r2SCAN on r2SCAN+rVV10 geometries run on a free-standing (111) film of 8 cation layers cut from polar orthorhombic (Pca21) ZrO2, polar axis c, in-plane lattice relaxed, with areas as cut, bare (remark: not checked against measurements; includes the effect of the field from its faces' net charge) finished: excess energy per surface area (mean of both faces, relative to the crystal) = 1.429 J/m², energy relative to the bulk monoclinic (P21/c) phase = 305.1 meV per cation
LDA run on polar o-HfO2 with 3.12% of the cations replaced by Ba and 1.56% of the O sites left vacant as compensation, clamped to the polar phase's (111) plane at +2% biaxial strain, in its own lowest orientation, one quasi-random Hf31BaO63 cell (remark: not checked against measurements) finished: shortest edge of the pseudocubic cell = 5.022 Å, middle edge of the pseudocubic cell = 5.053 Å, longest edge of the pseudocubic cell = 5.246 Å
r2SCAN+rVV10 run on AlMe3 adsorbed on bare Cu(111), coverage 1.14 per nm², intact (remark: some Bader basins are ill defined) finished: net Bader charge on the adsorbate = 0.19 e
transition-state theory on ωB97M(2)//PBE0-D3(BJ) run on gas-phase reaction TiCp2Me2 + H2O → TiCp2Me(OH) + CH4 (remark: not checked against measurements; the barrier from the reactants' complex may be much higher) finished: log10 of the rate per molecule in s⁻¹ under 100 Pa of the co-reactant (200 °C) = -7.0, log10 of the rate per molecule in s⁻¹ under 100 Pa of the co-reactant (300 °C) = -5.5, log10 of the rate per molecule in s⁻¹ under 100 Pa of the co-reactant (400 °C) = -4.4
rev-vdW-DF2 run on reaction SiH4* → SiH3* + H* on Si-terminated tetragonal MoSi2(112) precovered with 4.0 N(CH3)2 per nm², 1.24 nm² cell (remark: this method missed its lab check on clean surfaces' barriers; the saddle has no imaginary mode on a rigid slab) finished: activation barrier from the adsorbed reactant = 0.94 eV, energy of the transition state relative to the gas-phase reactant = 0.70 eV, energy of the transition state less that on the clean surface, both relative to the gas = 0.46 eV
ωB97M-V//r2SCAN+rVV10 run on OH-terminated amorphous HfO2 (6.7 OH nm⁻²), reaction O-H* + HfCl4 → O-HfCl3* + HCl at a full inhibitor layer of butylphosphonic acid (bound by BuPO3H2 + OH* → PC4H10O3* + H2O; 3.3 per nm²), less one molecule per cell,, 1.19 nm² cell (remark: not checked against measurements; one patch of a glass that a learned potential made) finished: reaction energy (from the separated reactants to the separated products) = -1.49 eV
ωB97M-V//ωB97X-D3(BJ) run on gas-phase ion-pair formation e⁻ + GeMe3I → GeMe2I⁺ + CH3⁻ + e⁻ (remark: not checked against measurements) finished: thermochemical threshold energy at 0 K = 10.05 eV
scalar-relativistic ωB97M-V run on an isolated pair of neutral Br and Mo atoms, lowest electronic state found, head-on collision, by centre-of-mass energy (remark: not checked against measurements) finished: distance of closest approach (at 1 eV) = 1.877 Å, distance of closest approach (at 3 eV) = 1.802 Å, distance of closest approach (at 10 eV) = 1.636 Å, distance of closest approach (at 30 eV) = 1.415 Å, distance of closest approach (at 100 eV) = 1.140 Å, distance of closest approach (at 300 eV) = 0.885 Å